Calculated properties

| crystal | system | theory | remark | In 1s binding energy shift without final-state effects, relative to the In average in the defect-free film [eV] | initial-state indium 1s core-electron binding energy minus that of the same atom without the defect [eV] |
|---|---|---|---|---|---|
| In-Ga-Zn oxide (amorphous, 2:1:1 metal atomic ratio) | In atom (bonded to 6 O; 3.58 Å from the defect) at an O vacancy with one H 2.3 Å away (charge -1; as H on metal; the missing O was bonded to 1 In, 1 Ga and 1 Zn; the metals nearest to the vacant site are Ga at 1.6 Å, In at 1.8 Å, Zn at 2.6 Å, Zn at 2.9 Å and Ga at 3.4 Å) | r2SCAN meta-GGA | not checked against measurements; a learned potential made the glass; metals trap two of the electrons, and in HSE06 such forms are almost never as stable as charge +1; without the cell's charged background, about 0.2 eV higher per unit of positive charge; with the core hole its sign may differ | -0.26 | -0.09 |
| amorphous oxide of In and Zn in the atomic ratio 5:1 | In atom (bonded to 5 O; 3.51 Å from the defect) at interstitial H (charge -1; as H on metal; nearest metals In at 1.8 Å, In at 1.9 Å, In at 3.0 Å, In at 3.5 Å and Zn at 3.6 Å) | r2SCAN meta-GGA | not checked against measurements; a learned potential made the glass; usually not the lowest form at this charge; without the cell's charged background, about 0.2 eV higher per unit of positive charge; with the core hole its sign may differ | -0.09 | -0.03 |
| In-Ga-Zn oxide (amorphous, 4:1:1 metal atomic ratio) | In atom (bonded to 6 O; 3.11 Å from the defect) at interstitial H (charge -1; as a hydroxyl; nearest metals Zn at 2.4 Å, In at 2.5 Å, Zn at 2.7 Å, In at 2.8 Å and In at 3.0 Å) | r2SCAN meta-GGA | not checked against measurements; a learned potential made the glass; it may ionize in a larger cell; metals trap two of the electrons, and in HSE06 such forms are almost never as stable as charge +1; without the cell's charged background, about 0.2 eV higher per unit of positive charge; with the core hole its sign may differ | 0.04 | -0.31 |
| amorphous oxide of In and Zn in the atomic ratio 2:1 | In atom (bonded to 6 O; 3.40 Å from the defect) at interstitial H (charge -1; as H on metal; nearest metals In at 1.8 Å, In at 1.9 Å, In at 3.0 Å, In at 3.4 Å and Zn at 3.7 Å) | r2SCAN meta-GGA | not checked against measurements; a learned potential made the glass; usually not the lowest form at this charge; includes a lasting rearrangement of the glass; without the cell's charged background, about 0.2 eV higher per unit of positive charge; with the core hole its sign may differ | -0.11 | 0.08 |
| amorphous In-Ga oxide (In:Ga = 2:1) | In atom (bonded to 5 O; 2.72 Å from the defect) at an O vacancy (charge 0; the missing O was bonded to 4 In; nearest metals In at 1.8 Å, In at 2.1 Å, In at 2.3 Å, In at 2.7 Å and Ga at 3.7 Å) | r2SCAN meta-GGA | not checked against measurements; a learned potential made the glass; with the core hole its sign may differ | 0.39 | -0.08 |
| amorphous In-Ga-Zn oxide (In:Ga:Zn = 10:1:1) | In atom (bonded to 6 O; 3.86 Å from the defect) at interstitial H (charge +1; as a hydroxyl; nearest metals Zn at 2.5 Å, In at 2.8 Å, In at 2.9 Å, In at 2.9 Å and In at 3.0 Å) | r2SCAN meta-GGA | not checked against measurements; a learned potential made the glass; without the cell's charged background, about 0.2 eV higher per unit of positive charge; with the core hole its sign may differ | -0.25 | 0.04 |
| amorphous In2O3 | In atom (bonded to 5 O; 3.72 Å from the defect) at interstitial H (charge +1; as a hydroxyl; nearest metals In at 2.5 Å, In at 2.6 Å, In at 2.7 Å, In at 2.8 Å and In at 2.9 Å) | r2SCAN meta-GGA | not checked against measurements; a learned potential made the glass; without the cell's charged background, about 0.2 eV higher per unit of positive charge; with the core hole its sign may differ | -0.07 | 0.04 |
| In-Ga-Zn oxide (amorphous, 3:2:1 metal atomic ratio) | In atom (bonded to 4 O and 1 H; to 5 O without the defect; 1.90 Å from the defect) at an O vacancy holding one H (charge +1; as H on metal; the missing O was bonded to 1 In, 1 Ga and 2 Zn; nearest metals In at 2.0 Å, Zn at 2.1 Å, Zn at 2.3 Å, Ga at 2.5 Å and In at 3.6 Å) | r2SCAN meta-GGA | not checked against measurements; a learned potential made the glass; includes a lasting rearrangement of the glass; without the cell's charged background, about 0.2 eV higher per unit of positive charge; with the core hole its sign may differ | 0.58 | 0.31 |
| amorphous InGaZnO4 quenched at 3 K/ps | In atom (with a share of the trapped electrons; neighbours O at 2.09, 2.17 and 2.18 Å; nearest metal In at 2.84 Å; 2.15 Å from the defect) at an O vacancy holding one H (charge -1; as H on metal; the missing O was bonded to 2 In and 2 Zn; nearest metals In at 1.7 Å, Zn at 1.9 Å, In at 2.1 Å, Zn at 2.4 Å and Ga at 3.4 Å) | r2SCAN meta-GGA | not checked against measurements; a learned potential made the glass; it may ionize in a larger cell; metals trap two of the electrons, and in HSE06 such forms are almost never as stable as charge +1; without the cell's charged background, about 0.2 eV higher per unit of positive charge; with the core hole its sign may differ | 0.13 | 0.16 |
| In-Ga-Zn oxide (amorphous, 2:1:3 metal atomic ratio) | In atom (bonded to 5 O; 2.83 Å from the defect) at interstitial H (charge -1; as a hydroxyl; nearest metals Zn at 2.4 Å, Zn at 2.5 Å, Ga at 2.5 Å, In at 2.8 Å and Ga at 3.0 Å) | r2SCAN meta-GGA | not checked against measurements; a learned potential made the glass; metals trap two of the electrons, and in HSE06 such forms are almost never as stable as charge +1; includes a lasting rearrangement of the glass; without the cell's charged background, about 0.2 eV higher per unit of positive charge; with the core hole its sign may differ | 0.06 | 0.09 |
| amorphous oxide of In and Ga in the atomic ratio 1:1 | In atom (bonded to 4 O; to 5 O without the defect; 2.44 Å from the defect) at an O vacancy (charge 0; the missing O was bonded to 3 In and 1 Ga; nearest metals In at 1.6 Å, In at 2.0 Å, Ga at 2.4 Å, In at 2.4 Å and In at 3.7 Å) | r2SCAN meta-GGA | not checked against measurements; a learned potential made the glass; with the core hole its sign may differ | 0.37 | 0.19 |